Compound & Symmetry & Functional & Result & measured \\
\hline
BiSBr & Pnma & r2SCAN+rVV10 & ρ 6.09 g cm⁻³; cohesive energy of the solid 2.98 eV atom⁻¹ & density = 6.83 g/cm³ (298 K, X-ray) \\
B1 Ir1 Na1 & #129 & r²SCAN & volume 20.9 Å^3/atom & - \\
Bi1 Hf3 & #139 & r²SCAN & ρ 13.67 g cm⁻³; cohesive energy of the solid 5.39 eV atom⁻¹; N(EF) 0.951 per eV per atom & - \\
As2 Ru3 Sc3 Si1 & #189 & phonons alone in r2SCAN, at 300 K & electron λ_mfp (300 K, r2SCAN) 9.5 nm & - \\